Cd4Hg2SeSTe4 in C222, no. 21 by r²SCANh (remark: doubtful: it includes the strain energy of another functional's geometry) => mixing energy relative to Cd2HgSTe2 and Cd2HgSeTe2 in the I-4m2 structure -0.257 meV atom⁻¹